Computed values

Compound & Functional & Remark & Result \\
\hline
one Si atom on free-standing graphene with a trivacancy & rev-vdW-DF2 on r2SCAN+rVV10 geometries & r2SCAN+rVV10 missed the one such barrier measured; bonds of the sheet break open; the top is no saddle, but the path's highest minimum; partly strain, at r2SCAN+rVV10's lattice constant & E(TS) − E(sheet) − E(free atom) for passage through the sheet -7.69 eV; transition-state energy for passing through, relative to an adatom on the pristine sheet -7.01 eV \\
one Y adatom on free-standing monolayer 1H-MoS2 with one Mo replaced by Re & HSE06+rVV10 on r2SCAN+rVV10 geometries & the same calculation in r2SCAN+rVV10 missed its lab check & saddle-point energy for passing through, measured from the free-atom limit -0.35 eV; energy relative to an adatom on the pristine sheet at the transition state for passing through 2.24 eV \\
Zr single atom on pristine 1T-phase PtS2 monolayer, free-standing & RPBE on r2SCAN+rVV10 geometries & the same calculation in r2SCAN+rVV10 missed its lab check; may not be converged & saddle-point energy for passing through, measured from the free-atom limit -4.37 eV \\
one F atom on free-standing monolayer 1H-WS2 with two S vacancies, one in each face and as close as they can be & rev-vdW-DF2 on r2SCAN+rVV10 geometries & r2SCAN+rVV10 missed the one such barrier measured; bonds of the sheet break open; partly strain, at r2SCAN+rVV10's lattice constant & E(TS) − E(sheet) − E(free atom) for passage through the sheet -0.93 eV; saddle-point energy for passage through the sheet, referenced to ½ F2 0.24 eV; transition-state energy for passing through, relative to an adatom on the pristine sheet 0.74 eV \\
one Sc atom on free-standing monolayer 1T-HfSe2 with one Se vacancy in the upper face & HSE06+rVV10 on r2SCAN+rVV10 geometries & the same calculation in r2SCAN+rVV10 missed its lab check; may not be converged & saddle-point energy for passing through, measured from the free-atom limit -1.65 eV; energy relative to an adatom on the pristine sheet at the transition state for passing through 1.91 eV \\